Computed values

crystal	symmetry	system	functional	remark	result
one Mn atom on free-standing monolayer 1H-MoTe2 with one Te vacancy in the upper face	-	-	HSE06+rVV10 on r2SCAN+rVV10 geometries	not checked against measurements; the path didn't fully converge; assumes that the spin changes freely; leaving the opening costs more	penetration barrier from above, relative to the landing site 1.79 eV; energy barrier for penetration through the sheet from below, measured from the landing site 1.79 eV
gaseous Li(dmamp)	-	dmamp: 1-dimethylamino-2-methyl-2-propoxo	PBE0-D3(BJ)	-	total dipole moment 5.50 D; orbital energy of the HOMO -5.42 eV; computed frontier orbital energy gap 4.78 eV; zero-point vibrational energy 525.4 kJ/mol; molar entropy under standard conditions of pressure, 298 K 412 J/(mol K); harmonic wavenumber of the most intense infrared absorption 2989 cm-1
amorphous indium gallium oxide (In:Ga = 1:1 in atomic ratio) with interstitial oxygen	-	Fermi energy at the conduction band edge, ½O2 reference, site relaxing to an O–O peroxide dimer in the 0 charge state, with Ga at 1.91 Å and In at 2.34 Å on one end, two In at 2.13 and 2.28 Å on the other	DFT-r2SCAN	a learned potential made the glass; not checked against measurements, and a related check on crystals missed; one site in one model; includes a lasting rearrangement of the glass	energy required to form the defect in charge state 0 0.71 eV; energy required to form the defect in charge state -2 -1.37 eV
gas-phase reaction Hf(N(CH3)2)3Cp → Hf(N(CH3)2)2Cp + N(CH3)2	-	-	ωB97M(2)//PBE0-D3(BJ)	not checked against measurements	reaction enthalpy at 298 K 383.1 kJ/mol
first transition state for Y-O bond cleavage by F⁻ in the Y2O3 cluster model YF2(H2O)-OY(OH)2(H2O) in water	-	3 further explicit waters, etchant at 1 mol/L, a path on which the metal first binds the new group; at this point: Y-F forms	ωB97M-V/SMD//B3LYP-D4	-	Y-O Wiberg bond order (bond to the leaving group) 0.41; q_IAO(central Y) 1.46 e; IAO-derived partial atomic charge on the O being displaced -0.86 e; Wiberg bond index of the forming Y–F bond 0.11
thermal ALD cycle [RhCl(CO)2]2/purge/O3/purge/H2/purge for Rh growth on Rh(111)	-	doses: 10 Pa for 2 s then 100 Pa for 10 s then 100 Pa for 10 s, with 5 s purges	a mean-field microkinetic model on optB88-vdW//rev-vdW-DF2 (worse than guessing on published processes)	this model missed its lab check; the model has no sink for the precursor's carbon, so any that stays limits growth; near this end, growth may be false, as it's under a layer whose volatility is assumed	lower limit of the ALD temperature window (scanned from 50 to 400 °C) 75 °C
amorphous In-Ga-Zn oxide (In:Ga:Zn = 3:1:2)	-	In atom (bonded to 5 O; 3.98 Å from the defect) at interstitial H (charge -1; as H on metal; nearest metals In at 1.8 Å, Ga at 2.2 Å, Zn at 2.3 Å, In at 3.1 Å and In at 3.3 Å)	DFT-r2SCAN	such values missed their lab check, which had only other elements; a learned potential made the glass; usually not the lowest form at this charge	¹¹⁵In quadrupole coupling C_Q (eQV_zz/h) 331 MHz; electric-field-gradient (EFG) asymmetry η 0.54
amorphous TiO2 with 4.1 OH per nm²	-	reaction O-H* + MoCl5 → O-MoCl4* + HCl at a full inhibitor layer of butylphosphonic acid (bound by BuPO3H2 + OH* → PC4H10O3* + H2O; 3.4 per nm²), 1.46 nm² cell, gas at 10 Pa	transition-state theory on HSE06-D3(BJ)//r2SCAN+rVV10	not checked against measurements; from a constrained structure, not a true saddle; one patch of a glass that a learned potential made; with estimated vibrations	log10 k_fwd (k_fwd in s⁻¹, adsorbed reactant) at 400 °C -9.0
NaTl-type LiCd	Fd-3m, no. 227	after r2SCAN structural relaxation	DFT-r2SCAN	-	ballistic conductance per unit area across the (001) plane 0.748 ×10¹⁵ S/m²; ballistic conductance per unit area across the (110) plane 0.725 ×10¹⁵ S/m²; ballistic conductance per unit area across the (111) plane 0.751 ×10¹⁵ S/m²
Al-substituted m-phase HfO2 (P21/c) with an Al cation fraction of 6.25% and a compensating O-vacancy fraction of 1.56%	-	in-plane lattice fixed to the polar phase's (001) plane at +2% biaxial strain, most stable orientation of this phase, one Hf30Al2O63 special quasirandom structure	DFT (LDA)	not checked against measurements	smallest pseudocubic lattice constant 5.057 Å; intermediate edge length of the pseudocubic cell 5.058 Å; longest pseudocubic lattice parameter 5.270 Å
reaction 5 Nb(CH3O)5(g) + 3 SiHCl3(g) → Nb5Si3(s) + 25 CO(g) + 69/2 H2(g) + 9 HCl(g)	-	-	RPBE//rev-vdW-DF2	this method missed its lab check, putting depositions too far uphill	ZPE-uncorrected reaction energy (electronic energies only) 50.11 eV; free energy of reaction, ΔGr, at 200 °C and a partial pressure of 1 bar for each gas 3.05 eV; free energy of reaction, ΔGr, at 300 °C and a partial pressure of 1 bar for each gas -4.82 eV; free energy of reaction, ΔGr, at 400 °C and a partial pressure of 1 bar for each gas -12.72 eV
substitution of NH3 for H2O in aqueous [Ni(NH3)5(H2O)]²⁺ to form [Ni(NH3)6]²⁺	-	-	ωB97M-V/SMD//B3LYP-D4 with no outer waters	this method missed its lab check; the method's mean absolute error on like measurements is 8.1 log units	log K for binding at 25 °C 1.8; standard free energy of reaction (ΔG°_r, 25 °C) -10.5 kJ/mol
the reaction TaF5* + Si* → TaF4* + SiF* on Si-terminated TaSi2(10-12)	-	-	RPBE//rev-vdW-DF2	this method puts whole depositions too far uphill	reaction energy with each species adsorbed separately -0.48 eV
Ni3Sn-type La3Al	P63/mmc	r2SCAN structure	DFT-HSE06	-	average carrier speed at the Fermi level 4.41 ×10⁵ m/s
amorphous SiO2 with 4.1 OH per nm²	-	HfCl4 adsorbed on a full inhibitor layer of methanesulfonic acid (bound by MeSO3H + OH* → CH3SO3* + H2O; 3.4 per nm²), 1.45 nm² cell	transition-state theory on HSE06-D3(BJ)//r2SCAN+rVV10	not checked against measurements; one patch of a glass that a learned potential made; the slab has a lower form; with estimated vibrations	activation energy for molecular desorption from the Arrhenius equation at 250 °C 1.35 eV; log10[k_des,mol (s⁻¹)] at 150 °C 2.7; log10[k_des,mol (s⁻¹)] at 250 °C 5.8; log10[k_des,mol (s⁻¹)] at 350 °C 7.8
bixbyite scandium oxide	-	interstitial Cr atom	DD-RSH-CAM	a lower state may be missing; this method missed its lab check on levels	emission FWHM at room temperature for hole capture in charge state +2 0.89 eV
pristine Ru(0001)	-	reaction Ru(tmm)(CO)3 → C7H5O3Ru* + H* (by C-H scission; Ru(tmm)(CO)3 = tricarbonyl(trimethylenemethane)ruthenium) at a full inhibitor layer of 1,2,4-triazole (bound by triazole → C2H3N3*; 3.8 per nm²), 1.57 nm² surface unit cell, gas-phase pressure of 10 Pa	transition-state theory on optB88-vdW//r2SCAN+rVV10	not checked against measurements; with estimated vibrations	Arrhenius activation energy of the surface reaction starting from the adsorbed state at 250 °C 1.29 eV; log10 k_fwd (k_fwd in s⁻¹, adsorbed reactant) at 250 °C 0.0; common logarithm of the rate coefficient for the reverse process (per second) at 250 °C 6.2; log10 of the reactive uptake coefficient at 250 °C -11.1
[NbO(C2H3O2)(OH)3(H2O)]⁻ in aqueous solution	-	octahedral, singlet, ligand bound by 1 carboxyl O; ligand, in any protonation state: acetate	ωB97M-V/SMD//B3LYP-D4 with 12 explicit outer waters	-	summed IAO partial charge of the outer waters -0.26 e
initially bare InP(110), after adsorbing 12.2 H per nm²	-	removal of one surface atom as InH3(g), 1.47 nm² cell	rev-vdW-DF2//r2SCAN+rVV10	not checked against measurements; a rebuilt layer, which a real surface needn't reach; an upper bound	lowest-energy removal cost among the sites examined, any ligands taken off the surface 2.77 eV
an isolated pair of neutral Xe and Bi atoms	-	lowest electronic state found, classical scattering by the repulsive part of the potential, by centre-of-mass energy	scalar-relativistic MP2	not checked against measurements	transport cross section at 100 eV 6.64 Å²; transport cross section at 300 eV 4.21 Å²
wurtzite GaN co-doped with Ca (25% of cation sites) and Zr (25% of cation sites)	-	fully relaxed, single Ga24Ca12Zr12N48 SQS	r2SCAN+rVV10	-	V per cation 27.44 Å³; c-to-a ratio 1.521; mean u parameter 0.3965
short-circuited Ru(0001)/ZrO2(111)/Ru(0001) capacitor with a polar Pca2_1 film	-	hcp ruthenium constrained to the film's in-plane cell, film 6 cationic layers thick, one domain, sharp interfaces, polarization defined against the cubic fluorite parent	PBEsol on r2SCAN+rVV10 geometries	the same calculation in r2SCAN+rVV10 missed its lab check; includes any change in the interface's bonding	Φn(P away from electrode) − Φn(P toward electrode) -0.19 eV
gas-phase dissociation GaMeEt → GaEt + CH3	-	-	r2SCAN-D4//ωB97X-D3(BJ)	not checked against measurements	dissociation energy at 0 K 1.49 eV
wurtzite AlN co-doped with Zn (8.33% of cation sites) and Si (8.33% of cation sites)	-	film orientation (0001), +2% biaxial strain, single quasi-random Al40Zn4Si4N48 supercell, mono-domain	DFT-PBEsol	the same calculation in r2SCAN+rVV10 missed its lab check	d33,eff of a clamped film along the film normal 6.43 pm/V
CF4* dissociation to CF3* + F* at the (110) surface of molybdenum	-	-	optB88-vdW//rev-vdW-DF2	the same calculation in rev-vdW-DF2 missed its lab check	intrinsic activation energy of the surface step, from the adsorbed reactant 1.00 eV; apparent activation energy relative to the gas-phase reactant 0.80 eV
gas-phase reaction [GaCl2(OtBu)]2 → 2 GaCl2(OtBu)	-	-	CCSD(T)//PBE0-D3(BJ)	not checked against measurements	dissociation enthalpy at 298 K 251.2 kJ/mol
the reaction SiHOC(CH3)(CHC(CH3)(O))* → SiOC(CH3)(CHC(CH3)(O))* + H* on Co/Si-terminated CoSi(100)	-	-	harmonic transition-state theory on rev-vdW-DF2	this method missed its lab check on barriers	log10(kf/s⁻¹) at 200 °C 9.6; log10(kf/s⁻¹) at 300 °C 10.3; log10(kf/s⁻¹) at 400 °C 10.8; log₁₀(k_−1/s⁻¹), reverse step, per site with θ = 1 for each reacting adsorbate, T = 300 °C 12.1
InMe3 adsorbed on bare NiSi(010), in the setting Pnma, whose b is the shortest axis	-	coverage 0.89 per nm², intact	r2SCAN+rVV10	partly dissociated, with a bond stretched by over 18%; the thin slab distorts; the surface is metastable, as it has a lower form; at best metastable, as a reacted form is lower in r2SCAN+rVV10	shortest In-Ni bond length between adsorbate and surface 2.67 Å; shortest C-Ni bond length between adsorbate and surface 2.04 Å; largest change in In-C bond length on adsorption 0.469 Å; largest change in C-H bond length on adsorption 0.015 Å
gas-phase dissociation B(OEt) → B + OEt	-	-	ωB97M-V//ωB97X-D3(BJ)	not checked against measurements; a structure keeps a stray imaginary mode	dissociation energy at 0 K 6.29 eV
clean (01-12) surface of Cr2O3	-	reaction Cr* + 3 Hhfac(g) → Cr vacancy holding 3 H + Cr(hfac)3(g) at a top Cr atom (originally bonded to 5 O), 1.32 nm² surface cell	r2SCAN+rVV10	this method missed its lab check on which materials etch	net reaction energy per atom removed -2.64 eV
a-HfO2 film with TiN(111) top and bottom electrodes and 5.2 × 10¹⁴ extra O atoms/cm²	-	interface #2	DFT-r2SCAN	one small model of the interface; the same calculation in HSE06 failed its lab check	barrier for electron emission from the metal Fermi level to the oxide conduction band edge 0.65 eV
single adatom of Cu on W(110) with one quarter of its top-layer sites taken by Sb	-	-	r2SCAN+rVV10	the added element's arrangement is assumed	nearest W neighbor distance at the minimum-energy binding site 2.56 Å; adsorption height at the most stable site, measured from the clean surface's topmost atom 0.83 Å; Bader partial charge at the energetically preferred site -0.23 e; adatom spin moment magnitude (Hirshfeld) at the preferred adsorption site 0.00 Bohr magnetons